Calculated properties

| crystal | system | theory | shortest adsorbate–surface N–Ti distance (N of the adsorbate, Ti of the surface) [Å] | adsorbate net charge from Bader analysis [e] |
|---|---|---|---|---|
| bare TiN(100) surface | trimethylamine adsorbed, 1.16 nm² supercell | r2SCAN+rVV10 | 2.45 | -0.02 |